Computed values

crystal  system  functional  remark  ASR (area-specific resistance) [fΩ m²]  average electron reflection coefficient [%]  area-normalised Landauer conductance, G/A [×10¹⁵ S/m²]
fcc Cu(111) / 7 atomic planes of Ta-terminated WC-type TaN(0001) / fcc Cu(111) junction  films in order from the bottom, supercell of 4/3/4 surface cells, strained ≤ 0.4% to match, close-packed rows of each film at 30° then 30° to those of the film below, lower and upper leads as twin variants  r2SCAN + Landauer transport  this method missed its lab check on sharp joins of pure metals; an idealized interface; tunneling, so only an order of magnitude  188  99.5  0.005300